Simulation summary

| Crystal | Space group | System | Theory | Remark | Result |
|---|---|---|---|---|---|
| Nb<sub>2</sub>In<sub>5</sub> (100) surface | P4/mbm | film thickness 10.0 Å | GGA-PBEsol | - | density of states within about 0.2 eV of the Fermi level 0.838 states/eV per atom |
| Mg2NiAg | P4/mmm | (110) surface, 10.8 Å film | DFT-LDA | - | density of states within about 0.2 eV of the Fermi level 0.462 states/eV per atom |
| Sc<sub>2</sub>RuZn<sub>4</sub> | P4/nmm | - | PET-OMat-S (machine-learned potential) | - | formation energy -0.37 eV/atom |
| ST12 germanium | - | substitutional bromine dopant (Br<sub>Ge</sub>) (site 1 of 2), 1 out of 48 | HSE | - | substitution energy 1.62 eV |
| Bi<sub>5</sub>SbTe<sub>8</sub>S | Cm | - | DFT-LDA | doubtful: it includes the strain energy of another functional's geometry | energy of mixing from Bi5SbTe9 and Bi5SbS9 in the Cm structure 12.57 meV/atom |
| Ca<sub>3</sub>CuIn<sub>3</sub>Si<sub>2</sub> (10-10) surface | P-62m | film thickness 12.5 Å | HSE03 | - | density of states within about 0.2 eV of the Fermi level 0.263 states/eV per atom |
| Ca<sub>2</sub>Cu<sub>4</sub>PtGe<sub>3</sub> | P-4m2 | - | MS1 | - | density of states within about 0.4 eV of the Fermi level 0.374 states/eV per atom |
| NdOs<sub>4</sub>P<sub>12</sub> skutterudite | - | iron incorporated on the osmium sublattice (Fe<sub>Os</sub>), 1 out of 8 | r²SCAN | - | density of states within about 0.4 eV of the Fermi level 0.443 states/eV per atom; spin polarisation near the Fermi level 3.08 %; net spin moment of the cell 6.274 μB; largest spin moment on one atom 3.145 μB |
| CaNb<sub>3</sub>O<sub>6</sub> | Immm | selenium incorporated on the oxygen sublattice (Se<sub>O</sub>) (site 3 of 3), 1 out of 24 | GGA-PBEsol | - | substitution energy 4.93 eV |
| Zr<sub>2</sub>Co<sub>2</sub>Al (100) surface | Immm | film thickness 6.0 Å | HSE12s | - | density of states within about 0.2 eV of the Fermi level 0.884 states/eV per atom |
| Mg<sub>4</sub>Sn<sub>3</sub> | Immm | neutral tin vacancy (V<sub>Sn</sub>) (next to 9 Mg and 3 Sn), periodic cell with 35 atoms | GGA-PBEsol | - | density of states within about 0.4 eV of the Fermi level 0.418 states/eV per atom |
| Sr<sub>2</sub>AsCl (11-20) surface | R-3m | film thickness 4.5 Å | HISS | doubtful: it includes the strain energy of another functional's geometry | surface energy 0.61 J/m2 |
| CuTi<sub>2</sub>Te<sub>4</sub> | I4<sub>1</sub>/amd | chromium incorporated on the copper sublattice (Cr<sub>Cu</sub>), 1 out of 4 | GGA-PBEsol | - | substitution energy 1.33 eV |
| Ru<sub>5</sub>Ni<sub>3</sub> | P3m1 | - | r²SCAN | - | elastic constant C33 490.4 GPa; elastic constant C44 103.2 GPa; Poisson's ratio (Hill average) 0.304; longitudinal speed of sound in a polycrystal 6.339 km/s; transverse speed of sound in a polycrystal 3.365 km/s; elastic Debye temperature 481.7 K |
| ordered Ga<sub>0.625</sub>Al<sub>0.375</sub>N | R3m | - | DFT-LDA | - | computed widest gap near the Fermi level 2.219 eV; computed gap between filled and empty levels 2.219 eV |
| NaTl<sub>3</sub>Br<sub>4</sub> | Cmmm | - | MS1 | - | computed widest gap near the Fermi level 2.401 eV; computed gap between filled and empty levels 2.401 eV |